Computed values

We ran GW (G0W0@r²SCAN) on NaSbSe2 (space group P21/c) (start: r²SCAN) and found that its calculated band gap is 1.29 eV. In the lab, NaSbSe2 (Fm-3m) shows a band gap of 1.3 eV (298 K, approximate).
We ran RPBE against the same mixture on hexagonal Os<sub>3</sub>CeB<sub>2</sub> (space group P6/mmm, hexagonal) (compare: mixture) and found that its RPBE reaction energy for formation from the competing phases is 41 meV per atom.